DFT results

At the ωB97M-V/SMD//B3LYP-D4 with no outer waters level, [TiF₆]2− in water (six-coordinate octahedral, total spin 0) shows a Ti–F Wiberg bond index of 0.62.